Calculated properties

Within r²SCAN, the (111) surface of Sr2Ir (Fm-3m) is found to have a surface energy of 0.54 J/m².
Within r²SCAN+rVV10, matlockite-type BiOBr is found to have a lattice thermal conductivity along a at 300 K by the Boltzmann equation in r2SCAN of 4.88 W/(m K), a lattice thermal conductivity along b at 300 K by the Boltzmann equation in r2SCAN of 4.88 W/(m K), a lattice thermal conductivity along c at 300 K by the Boltzmann equation in r2SCAN of 0.96 W/(m K), a free path beyond which half of the heat is carried at 300 K by the Boltzmann equation in r2SCAN of 19.9 nm, a mean lattice thermal conductivity with one isotope of each element at 300 K by the Boltzmann equation in r2SCAN of 3.59 W/(m K) and a share of the heat-carrying phonons' scattering that is by four-phonon collisions in r2SCAN with dispersion forces at 300 K of 13 %.
Within Boltzmann equation in r²SCAN+rVV10, WYN2 (P-1, no. 2) (temperature: 300, grain: 20) is found to have a mean lattice thermal conductivity at 300 K by the Boltzmann equation in r2SCAN of 14.87 W/(m K), a lattice thermal conductivity in its worst direction at 300 K by the Boltzmann equation in r2SCAN of 13.13 W/(m K), a ratio of the best direction's lattice thermal conductivity to the worst's at 300 K by the Boltzmann equation in r2SCAN of 1.33, a mean width of the phonons, as a share of their frequency, at 300 K by the Boltzmann equation in r2SCAN of 0.62 %, a share of the lattice thermal conductivity that is tunnelling between modes at 300 K by the Boltzmann equation in r2SCAN of 1.07 % and a mean lattice thermal conductivity in r2SCAN with dispersion forces at 300 K in grains of 20 nm of 5.05 W/(m K).
Bi2BaO6 (P-31m, no. 162) was studied in AMSET without the carriers' screening of phonons (r²SCAN's bands fitted to HSE06's, with spin-orbit coupling), where its share of polar phonons in the pure crystal's scattering of electrons at 900 K equals 98 %, its ratio of the best axis's peak power factor with electrons at 900 K by AMSET to the worst axis's at that doping equals 2.0, its peak power factor with electrons at 900 K by AMSET along the best axis equals 2.2 μW/(cm K²), its conductivity with 10¹⁹ electrons per cm³ at 900 K by AMSET equals 8 S/cm and its mobility with 10¹⁹ electrons per cm³ at 900 K by AMSET equals 5 cm²/(V s).